DFT results

| Compound | System | Functional | Remark | Log10 of the uptake rate on oxidised TiN over that on SiO2 (150 °C) | Log10 of the uptake rate on oxidised TiN over that on SiO2 (250 °C) | Log10 of the uptake rate on oxidised TiN over that on SiO2 (350 °C) |
|---|---|---|---|---|---|---|
| TiN(111), with a full layer of O in the places of the next N, and H on one O in three versus amorphous SiO2 with 4.1 OH per nm² | initial uptake of dicarbonyl(methylcyclopentadienyl)(nitrosyl)molybdenum with no inhibitor, precursor at 10 Pa | transition-state theory on rev-vdW-DF2//r2SCAN+rVV10 (no better than guessing on published processes) | this method missed its lab check on sticking probabilities; first steps on ideal surfaces, not a film's selectivity; one patch of a glass that a learned potential made; the slab has a lower form; this approach missed its lab check on selectivity; uptake on oxidised TiN may be too low | 0.4 | 0.2 | 0.0 |